{"compound": "monoclinic (H3O)2SnCl6·8H2O", "space_group": "P2_1/c, No. 14", "method": "r2SCAN+rVV10 shifted to the HSE06 gap", "refractive index at 589 nm (along b)": 1.62, "refractive index at 589 nm (nearly perpendicular to the bc plane)": 1.62, "refractive index at 589 nm (at 4° from c)": 1.63}
{"compound": "orthorhombic AcLa3O4Cl4", "space_group": "Pmm2, No. 25", "method": "r2SCAN shifted to the HSE06 gap", "refractive index at 589 nm (along a)": 1.99, "refractive index at 589 nm (along b)": 1.99, "refractive index at 589 nm (along c)": 1.96}
{"compound": "rhombohedral YPm3Tl4S8", "space_group": "R-3m, No. 166", "method": "r2SCAN+rVV10 shifted to the HSE06 gap", "refractive index at 589 nm (across c)": 2.74, "refractive index at 589 nm (along c)": 2.81}
{"compound": "Ba2Cu3O5", "space_group": "Cmmm", "method": "r2SCAN shifted to the HSE06 gap", "refractive index at 589 nm (along a)": 3.22, "refractive index at 589 nm (along b)": 2.63, "refractive index at 589 nm (along c)": 1.94}
{"compound": "EuGa2As2O7", "space_group": "R32", "method": "r2SCAN shifted to the HSE06 gap", "refractive index at 589 nm (across c)": 1.84, "refractive index at 589 nm (along c)": 1.79}
{"compound": "triclinic C8H9NO6", "space_group": "P-1, No. 2", "method": "r2SCAN+rVV10 shifted to the HSE06 gap", "refractive index at 589 nm (at 56° from a)": 1.52, "refractive index at 589 nm (at 29° from b)": 1.78, "refractive index at 589 nm (at 25° from c)": 1.89}
{"compound": "LiCuGa2S4", "space_group": "I-4", "method": "r2SCAN shifted to the HSE06 gap", "refractive index at 589 nm (across c)": 2.48, "refractive index at 589 nm (along c)": 2.46}
{"compound": "orthorhombic PaPtNaS3", "space_group": "Cmcm, No. 63", "method": "r2SCAN shifted to the HSE06 gap", "refractive index at 589 nm (along a)": 3.38, "refractive index at 589 nm (along b)": 2.98, "refractive index at 589 nm (along c)": 4.42}
{"compound": "tetragonal Pd2ZrMgSb2", "space_group": "I-42d, No. 122", "method": "r2SCAN shifted to the HSE06 gap", "refractive index at 589 nm (across c)": 4.52, "refractive index at 589 nm (along c)": 4.35}
{"compound": "monoclinic MnPbKBr5", "space_group": "C2/c, No. 15", "method": "r2SCAN+U+rVV10 shifted to the HSE06 gap", "refractive index at 589 nm (at 33° from a)": 1.93, "refractive index at 589 nm (along b)": 1.96, "refractive index at 589 nm (at 10° from c)": 1.97}
{"compound": "Cs2HgPb", "space_group": "Cmcm", "method": "r2SCAN shifted to the HSE06 gap", "refractive index at 589 nm (along a)": 2.38, "refractive index at 589 nm (along b)": 2.82, "refractive index at 589 nm (along c)": 2.21}
{"compound": "trigonal CePbTlCl6", "space_group": "P-31c, No. 163", "method": "r2SCAN+U shifted to the HSE06 gap", "refractive index at 589 nm (across c)": 1.73, "refractive index at 589 nm (along c)": 1.69}